With RPBE on r2SCAN geometries, we obtain for diffusion of the Rh_N-v_N complex in TiTaN₂ [I4₁/amd] (an ordered alloy) (remark: not checked against measurements) an E_b(solute–vacancy), with E_b > 0 for attraction of 0.45 eV. With DFT (r2SCAN), we obtain for Ni migration by the vacancy mechanism in ScAl [Pm-3m] (on Sc's site, paired with a vacancy of Sc) (remark: not checked against measurements; the whole cell distorts, so it may depend on the cell's size; may not be converged with the cell's size) an E_b(solute–vacancy), with E_b > 0 for attraction of 0.10 eV. Calculations on Hf migration by the vacancy mechanism in TiSi2 [Cmcm] (on Ti's site, paired with a vacancy of Ti, axes a < c < b) with DFT (r2SCAN) (remark: not checked against measurements) yield an E_b(solute–vacancy), with E_b > 0 for attraction of 0.05 eV. Calculations on In diffusion by exchange with a vacancy in Ti₂AlC [P6₃/mmc] (on Al's site, paired with a vacancy of Al) with RPBE on r2SCAN geometries (remark: not checked against measurements) yield an E_b(solute–vacancy), with E_b > 0 for attraction of 0.11 eV. With RPBE on r2SCAN geometries, we obtain for Ir diffusion by exchange with a vacancy in trinickel silicide [Pm-3m] (on Ni's site, paired with a vacancy of Ni) (remark: not checked against measurements) an E_b(solute–vacancy), with E_b > 0 for attraction of 0.17 eV. With DFT (r2SCAN), we obtain for Pd migration by the vacancy mechanism in V2N [P-31m] (on V's site, paired with a vacancy of V) (remark: not checked against measurements) an E_b(solute–vacancy), with E_b > 0 for attraction of 0.45 eV. Calculations on Os diffusion by exchange with a vacancy in rhodium aluminide [Pm-3m] (starting from Os on Al's site and a vacancy of Al, whose lowest pair has Os moved to Rh's site) with PBEsol on r2SCAN geometries (remark: not checked against measurements; the host rearranges differently round the pair and the lone vacancy) yield an E_b(solute–vacancy), with E_b > 0 for attraction of 0.65 eV. With PBEsol on r2SCAN geometries, we obtain for Na diffusion by exchange with a vacancy in molybdenum hemicarbide [Pbcn] (on Mo's site, paired with a vacancy of Mo, axes a < c < b) (remark: not checked against measurements) an E_b(solute–vacancy), with E_b > 0 for attraction of 0.82 eV. Calculations on Os diffusion by exchange with a vacancy in trimolybdenum silicide [Pm-3n] (on Mo's site, paired with a vacancy of Mo) with PBEsol on r2SCAN geometries (remark: not checked against measurements) yield an E_b(solute–vacancy), with E_b > 0 for attraction of 0.47 eV. With optB86b-vdW on r2SCAN geometries, we obtain for In migration by the vacancy mechanism in MoC [P-6m2] (on C's site, paired with a vacancy of C) (remark: not checked against measurements) an E_b(solute–vacancy), with E_b > 0 for attraction of 0.47 eV. With RPBE on r2SCAN geometries, we obtain for Os diffusion by exchange with a vacancy in gold dialuminide [Fm-3m] (on Al's site, paired with a vacancy of Al) (remark: not checked against measurements) an E_b(solute–vacancy), with E_b > 0 for attraction of 1.84 eV. With RPBE on r2SCAN geometries, we obtain for Sn diffusion by exchange with a vacancy in platinum dialuminide [Fm-3m] (on Al's site, paired with a vacancy of Al) (remark: not checked against measurements) an E_b(solute–vacancy), with E_b > 0 for attraction of 0.24 eV. With optB86b-vdW on r2SCAN geometries, we obtain for Os diffusion by exchange with a vacancy in IrAl [Pm-3m] (starting from Os on Al's site and a vacancy of Al, whose lowest pair has Os moved to Ir's site) (remark: not checked against measurements; the host rearranges differently round the pair and the lone vacancy) an E_b(solute–vacancy), with E_b > 0 for attraction of 0.51 eV. Calculations on Ga migration by the vacancy mechanism in RuTi [Pm-3m] (on Ru's site, paired with a vacancy of Ru) with RPBE on r2SCAN geometries (remark: not checked against measurements) yield an E_b(solute–vacancy), with E_b > 0 for attraction of 0.04 eV. With RPBE on r2SCAN geometries, we obtain for Ir diffusion by exchange with a vacancy in niobium trialuminide [I4/mmm] (on Al's site, paired with a vacancy of Al) (remark: not checked against measurements) an E_b(solute–vacancy), with E_b > 0 for attraction of -0.21 eV. With optB86b-vdW on r2SCAN geometries, we obtain for Ga migration by the vacancy mechanism in TaN [P-6m2] (on N's site, paired with a vacancy of N) (remark: not checked against measurements; may not be converged with the cell's size) an E_b(solute–vacancy), with E_b > 0 for attraction of 0.78 eV.